tetragonal InAl2Sb3 (I-4m2, No. 119) was studied in GGA-PBEsol, where its elastic stiffness coefficient c33 equals 72.60 GPa, its elastic stiffness coefficient c44 equals 33.02 GPa, its VRH Poisson's ratio equals 0.280, its Vickers hardness HV from an empirical formula equals 3.901 GPa, its longitudinal wave velocity of the polycrystalline aggregate equals 4.209 km/s and its speed of sound (shear waves, polycrystal) equals 2.328 km/s.
tetragonal AgZnVS4 (I-4, No. 82) was studied in r²SCAN, where its elastic stiffness coefficient c33 equals 59.41 GPa, its elastic stiffness coefficient c44 equals 16.64 GPa, its maximum zone-centre phonon frequency ω_max of the modelled cell equals 460.5 1/cm, its VRH Poisson's ratio equals 0.328, its longitudinal wave velocity of the polycrystalline aggregate equals 3.763 km/s and its speed of sound (shear waves, polycrystal) equals 1.905 km/s.
tetragonal TaMoRu4Pt2 (I4/mmm, No. 139) was studied in GGA-PBEsol, where its elastic stiffness coefficient c33 equals 474.0 GPa, its elastic stiffness coefficient c44 equals 246.1 GPa, its VRH Poisson's ratio equals 0.248, its longitudinal wave velocity of the polycrystalline aggregate equals 6.082 km/s, its speed of sound (shear waves, polycrystal) equals 3.519 km/s and its elastic Debye temperature θD equals 478.9 K.
tetragonal YCuMg5 (P4/mmm, No. 123) was studied in GGA-PBEsol, where its elastic stiffness coefficient c33 equals 72.65 GPa, its elastic stiffness coefficient c44 equals 31.43 GPa and its VRH Poisson's ratio equals 0.294.